HfTiSe4 (Cmmm) by MS2 => density of states within about 0.2 eV of the Fermi energy 0.098 states/eV per atom
NiAs-type CrTe (#194), +2.4% (11-20) biaxial strain by PBE => density of states within about 0.2 eV of the Fermi energy 0.670 states/eV per atom, near-EF spin polarization 36.80 %, largest single-site spin moment (m_max) 3.380 Bohr magnetons [expt.: unstrained CrTe (NiAs type, P63/mmc): ordered moment = 2.45 μB (for Cr)]
Al2CuAg (#25), uniaxial strain ε = +4.5% along [001] by LAK => density of states within about 0.2 eV of the Fermi energy 0.238 states/eV per atom, mean magnitude of the group velocity on the Fermi surface 8.688 10⁵ m/s
L12 ZnPt3 (#221), uniaxial strain ε = +2% along [001] by PBEsol => density of states within about 0.2 eV of the Fermi energy 0.902 states/eV per atom, strain energy 2.395 meV/atom, uniaxial stress σ (positive in tension) 2.974 GPa
RuMnAs (#189), +3% (0001) biaxial strain by LAK => density of states within about 0.2 eV of the Fermi energy 0.352 states/eV per atom, near-EF spin polarization 64.04 %, largest single-site spin moment (m_max) 4.035 Bohr magnetons, strain energy 5.486 meV/atom, average in-plane stress (tensile positive) 1.721 GPa
Al4Ni2CoRu (#166), +1.6% biaxial strain in (0001), no Poisson relaxation by revPBE => density of states within about 0.2 eV of the Fermi energy 0.434 states/eV per atom, near-EF spin polarization 12.78 %, largest single-site spin moment (m_max) 0.846 Bohr magnetons
Zr3Al (Pm-3n) by PBEsol => density of states within about 0.2 eV of the Fermi energy 1.104 states/eV per atom
hcp Au, +1% (11-20) biaxial strain by PBEsol+D3 => density of states within about 0.2 eV of the Fermi energy 0.311 states/eV per atom
alpha-Pd3Nb, +0.8% (100) biaxial strain by vdW-DF-C09 => density of states within about 0.2 eV of the Fermi energy 0.490 states/eV per atom, mean magnitude of the group velocity on the Fermi surface 4.523 10⁵ m/s
ZnAl (R-3m), on the lattice of CdAl by optB88-vdW => density of states within about 0.2 eV of the Fermi energy 0.424 states/eV per atom, mean magnitude of the group velocity on the Fermi surface 12.49 10⁵ m/s
NbZrHfN3 (#156), +4.5% strain along [0001], no Poisson relaxation by PBEsol => density of states within about 0.2 eV of the Fermi energy 0.353 states/eV per atom, strain energy 30.57 meV/atom, uniaxial stress σ (positive in tension) 19.07 GPa
Co3Ir (#166) by PBE => density of states within about 0.2 eV of the Fermi energy 1.347 states/eV per atom, mean magnitude of the group velocity on the Fermi surface 2.849 10⁵ m/s, near-EF spin polarization -40.04 %, largest single-site spin moment (m_max) 1.765 Bohr magnetons